Computed values

With DD-PBE0 on HSE06 geometries, we obtain for aluminum-site titanium neighboring aluminum-site zirconium in w-AlN (charge +1, spin 1/2, about Cs symmetry, nucleus: N with 3 Al at 1.88 to 1.93 Å, 1 Ti at 2.05 Å and 1 Zr at 2.87 Å, 2.05 Å from the atom with the most spin) a ¹⁴N isotropic hyperfine coupling constant of -2.50 MHz, a ¹⁴N dipolar HFCC A_dip (A∥ = A_iso + 2A_dip) of 1.88 MHz, a CQ(¹⁴N) of -0.65 MHz and a site spin magnetisation (Voronoi-cell integration) of 0.041 electrons.
With DD-PBE0 on HSE06 geometries, we obtain for As on N's site next to Fe on Ga's site in wurtzite GaN (space group P63mc) (charge 0, spin 5/2, about C3v symmetry, nucleus: N with 3 Ga at 1.94 Å and 1 Fe at 1.95 Å, 1.95 Å from the atom with the most spin, mean of 3 alike) a ¹⁴N isotropic hyperfine coupling constant of 4.26 MHz, a ¹⁴N dipolar HFCC A_dip (A∥ = A_iso + 2A_dip) of 0.92 MHz, a CQ(¹⁴N) of -1.22 MHz and a site spin magnetisation (Voronoi-cell integration) of 0.171 electrons.
With DD-PBE0 on HSE06 geometries, we obtain for boron-site silicon neighboring the nitrogen vacancy in hexagonal BN (at the measured lattice, charge +1, spin 1/2, about C2 symmetry, nucleus: N with 3 B at 1.42 to 1.47 Å, 1.42 Å from the atom with the most spin, mean of 2 alike) a ¹⁴N isotropic hyperfine coupling constant of 2.15 MHz, a ¹⁴N dipolar HFCC A_dip (A∥ = A_iso + 2A_dip) of 0.90 MHz, a CQ(¹⁴N) of -0.55 MHz and a site spin magnetisation (Voronoi-cell integration) of 0.005 electrons.